Computed values

reaction Si(OH)3(g) + e⁻ → Si(OH)2⁺(g) + OH(g) + 2e⁻ by ωB97M-V//ωB97X-D3(BJ) (remark: not checked against measurements) => thermochemical reaction threshold ΔE(0 K) 12.34 eV
electron-attachment-induced fragmentation of vapor-phase C2F5CN into CF2CF2CN⁻ and neutral F, parent molecule: pentafluoropropionitrile by ωB97M-V//ωB97X-D3(BJ) (remark: not checked against measurements) => thermochemical reaction threshold ΔE(0 K) 2.97 eV
the gas-phase dissociative ionization e⁻ + CH3CHFCH3 → CH3CHF⁺ + CH3 + 2 e⁻, parent molecule: 2-fluoropropane by CCSD(T)//ωB97X-D3(BJ) => thermochemical reaction threshold ΔE(0 K) 11.78 eV
the gas-phase dissociative electron attachment e⁻ + ReO2(OH) → ReO2⁻ + OH by ωB97M-V//ωB97X-D3(BJ) (remark: not checked against measurements) => thermochemical reaction threshold ΔE(0 K) 2.64 eV
ion-pair production in the gas phase (e + ZrH2Cl2 → ZrH2Cl⁺ + Cl⁻ + e) by PBE0-D3(BJ)//ωB97X-D3(BJ) (remark: not checked against measurements) => thermochemical reaction threshold ΔE(0 K) 9.13 eV
gas-phase ion-pair formation e⁻ + AlH(OMe)2 → Al(OMe)2⁺ + H⁻ + e⁻ by ωB97M-V//ωB97X-D3(BJ) (remark: not checked against measurements) => thermochemical reaction threshold ΔE(0 K) 9.70 eV
gas-phase dissociative ionization e⁻ + SiH2(vinyl) → SiH2⁺ + C2H3 + 2 e⁻ by PBE0-D3(BJ)//ωB97X-D3(BJ) (remark: not checked against measurements) => thermochemical reaction threshold ΔE(0 K) 12.28 eV
gas-phase dissociative ionization e⁻ + MoOCl(NEtMe) → MoO(NEtMe) + Cl⁺ + 2 e⁻ by ωB97M-V//ωB97X-D3(BJ) (remark: not checked against measurements; a ground state's spin is unsure) => thermochemical reaction threshold ΔE(0 K) 17.46 eV
ion-pair production in the gas phase (e + CdH2 → CdH⁺ + H⁻ + e) by ωB97M-V//ωB97X-D3(BJ) (remark: not checked against measurements) => thermochemical reaction threshold ΔE(0 K) 9.84 eV
gas-phase dissociative ionization e⁻ + WO2Et2 → W(O)Et2⁺ (rearranged) + O + 2 e⁻ by ωB97M-V//ωB97X-D3(BJ) (remark: not checked against measurements) => thermochemical reaction threshold ΔE(0 K) 14.00 eV
ion-pair production in the gas phase (e + NiClBr → NiBr⁺ + Cl⁻ + e) by B2GP-PLYP-D3(BJ)//ωB97X-D3(BJ) (remark: not checked against measurements; a ground state's spin is unsure) => thermochemical reaction threshold ΔE(0 K) 9.23 eV
gas-phase dissociative ionization e⁻ + tBuNH2 → NHtBu + H⁺ + 2 e⁻, parent molecule: tert-butylamine by CCSD(T)//ωB97X-D3(BJ) => thermochemical reaction threshold ΔE(0 K) 17.87 eV
the gas-phase dissociative ionization e⁻ + CuCp(PF3) → CuCp⁺ + PF3 + 2 e⁻ by B2GP-PLYP-D3(BJ)//ωB97X-D3(BJ) (remark: not checked against measurements) => thermochemical reaction threshold ΔE(0 K) 9.69 eV
reaction MnBr(CO)(g) + e⁻ → MnBr(g) + CO⁺(g) + 2e⁻ by B2GP-PLYP-D3(BJ)//ωB97X-D3(BJ) (remark: not checked against measurements; spin-contaminated) => thermochemical reaction threshold ΔE(0 K) 14.32 eV
ion-pair production in the gas phase (e + SnCl2(NH2) → SnCl(NH2)⁺ + Cl⁻ + e) by PBE0-D3(BJ)//ωB97X-D3(BJ) (remark: not checked against measurements) => thermochemical reaction threshold ΔE(0 K) 7.45 eV
electron-attachment-induced fragmentation of vapor-phase SnCl2I2 into SnClI2⁻ and neutral Cl by B2GP-PLYP-D3(BJ)//ωB97X-D3(BJ) (remark: not checked against measurements) => thermochemical reaction threshold ΔE(0 K) -0.58 eV
CCl + I⁻ channel of DEA to gaseous CClI by ωB97M-V//ωB97X-D3(BJ) (remark: not checked against measurements) => thermochemical reaction threshold ΔE(0 K) -1.10 eV
gas-phase dissociative ionization e⁻ + InH2(SMe) → InH(SMe)⁺ + H + 2 e⁻ by B2GP-PLYP-D3(BJ)//ωB97X-D3(BJ) (remark: not checked against measurements) => thermochemical reaction threshold ΔE(0 K) 9.55 eV
the gas-phase dissociative electron attachment e⁻ + CH2FCH=CH2 → allyl⁻ + F, parent molecule: 3-fluoropropene, allyl: allyl radical by r²SCAN-D4//ωB97X-D3(BJ) (remark: not checked against measurements) => thermochemical reaction threshold ΔE(0 K) 3.58 eV
gas-phase ion-pair formation e⁻ + WCl5(NHMe2) → WCl5⁻ + HNMe2⁺ + e⁻ by r²SCAN-D4//ωB97X-D3(BJ) (remark: not checked against measurements) => thermochemical reaction threshold ΔE(0 K) 6.11 eV
gas-phase dissociative ionization e⁻ + InBr3(thf) → InBr2(thf) + Br⁺ + 2 e⁻, thf: tetrahydrofuran by PBE0-D3(BJ)//ωB97X-D3(BJ) (remark: not checked against measurements) => thermochemical reaction threshold ΔE(0 K) 15.14 eV
the gas-phase ion-pair formation e⁻ + AlH3(AsH3) → AlH3⁻ + AsH3⁺ + e⁻ by B2GP-PLYP-D3(BJ)//ωB97X-D3(BJ) (remark: not checked against measurements) => thermochemical reaction threshold ΔE(0 K) 9.85 eV
reaction Rh(CO)(PF3)(g) + e⁻ → Rh(PF3)⁻(g) + CO(g) by r²SCAN-D4//ωB97X-D3(BJ) (remark: not checked against measurements) => thermochemical reaction threshold ΔE(0 K) 0.43 eV
dissociative ionization of gaseous SeF2 into SeF + F⁺ + 2 e⁻ by electron impact by ωB97M-V//ωB97X-D3(BJ) (remark: not checked against measurements) => thermochemical reaction threshold ΔE(0 K) 20.97 eV
electron-attachment-induced fragmentation of vapor-phase GaOI into GaO⁻ and neutral I by B2GP-PLYP-D3(BJ)//ωB97X-D3(BJ) (remark: not checked against measurements) => thermochemical reaction threshold ΔE(0 K) 0.08 eV
RuH2 + Cl⁻ channel of DEA to gaseous RuH2Cl by B2GP-PLYP-D3(BJ)//ωB97X-D3(BJ) (remark: not checked against measurements; a species has a lower, rearranged form) => thermochemical reaction threshold ΔE(0 K) -0.10 eV
the gas-phase dissociative electron attachment e⁻ + HfCl3(OiPr) → HfCl2(OiPr)⁻ + Cl by r²SCAN-D4//ωB97X-D3(BJ) (remark: not checked against measurements) => thermochemical reaction threshold ΔE(0 K) 4.56 eV
gas-phase dissociative ionization e⁻ + SiMe3(NMe2) → SiMe2(NMe2) + CH3⁺ + 2 e⁻ by ωB97M-V//ωB97X-D3(BJ) (remark: not checked against measurements) => thermochemical reaction threshold ΔE(0 K) 13.67 eV
InH + Cl⁻ channel of DEA to gaseous InHCl by CCSD(T)//ωB97X-D3(BJ) (remark: not checked against measurements) => thermochemical reaction threshold ΔE(0 K) -0.91 eV
the gas-phase dissociative ionization e⁻ + WOBr → WBr⁺ + O + 2 e⁻ by PBE0-D3(BJ)//ωB97X-D3(BJ) (remark: not checked against measurements) => thermochemical reaction threshold ΔE(0 K) 15.16 eV
formation of the CO⁺/RuCl2(CO)3⁻ ion pair in electron collisions with free RuCl2(CO)4 molecules by ωB97M-V//ωB97X-D3(BJ) (remark: not checked against measurements) => thermochemical reaction threshold ΔE(0 K) 12.65 eV
the gas-phase dissociative ionization e⁻ + Ti(OtBu)2 → Ti(OtBu)⁺ (rearranged) + OtBu + 2 e⁻ by PBE0-D3(BJ)//ωB97X-D3(BJ) (remark: not checked against measurements) => thermochemical reaction threshold ΔE(0 K) 10.95 eV